Simulation summary

compound	case	theory	remark	Ea relative to separately adsorbed reactants [eV]
reaction HCOOH* + O* → HCOO* + OH* on the Ru(10-15) surface	-	rev-vdW-DF2	this method missed its lab check; the barrier may be too low, as DFT didn't follow the whole path	0.40
reaction Rh(cod)(Cp)* + O* → Rh(cyclo[CCHCHCHCH])(cod)* + OH* on Rh(211)	cod: 1,5-cyclooctadiene	RPBE//rev-vdW-DF2	-	1.13
HF(a) + O(a) → OH(a) + F(a) on Mo(110)	-	r2SCAN+rVV10//rev-vdW-DF2	the same calculation in rev-vdW-DF2 missed its lab check; the top lies below the separated reactants or products	-0.05
cyclo[CCH2CH2CHCHCH2CH2CH](ads) + O(ads) → cyclo[CCH2CH2CCHCH2CH2CH](ads) + OH(ads) on Ir(211)	-	RPBE//rev-vdW-DF2	-	1.81